| Crystal | Symmetry | Theory | Result | measured |
|---|---|---|---|---|
| Ga7Ti8RuF48 | No. 2 | HSE06 hybrid DFT | volumetric mass density 3.58 g/cm3; formation energy with respect to competing phases 28 meV per atom | - |
| BaGa2Te2Se2 | Cccm | r2SCAN+rVV10 | volumetric mass density 5.09 g/cm3; formation energy with respect to competing phases 19 meV per atom; cohesion energy 3.76 eV/atom | - |
| Cu2InAlSeS3 | No. 1 | r2SCAN meta-GGA | volumetric mass density 4.49 g/cm3; formation energy with respect to competing phases 25 meV per atom; cohesion energy 3.91 eV/atom | - |
| TcSb2 | No. 58 | r2SCAN meta-GGA | volumetric mass density 8.42 g/cm3; formation energy with respect to competing phases 38 meV per atom; cohesion energy 3.84 eV/atom; DOS at the Fermi level 0.31 per eV per atom | - |
| antifluorite Rb2O | - | r2SCAN meta-GGA | volumetric mass density 4.04 g/cm3; formation energy with respect to competing phases -129 meV per atom; cohesion energy 2.50 eV/atom | density 4 g/cm³, cohesive energy 743 kJ/mol (atomization energy of the solid, per formula unit) |
| TaNb4Se2S2 | No. 12 | DFT-LDA | volumetric mass density 8.33 g/cm3; formation energy with respect to competing phases 7 meV per atom; DOS at the Fermi level 0.46 per eV per atom | - |
| Nd2Te5 | No. 63 | r2SCAN+rVV10 | volumetric mass density 7.08 g/cm3; formation energy with respect to competing phases 1 meV per atom; DOS at the Fermi level 0.16 per eV per atom | - |
| DySeF | No. 62 | HSE06+D3 | volumetric mass density 6.95 g/cm3; formation energy with respect to competing phases 44 meV per atom | - |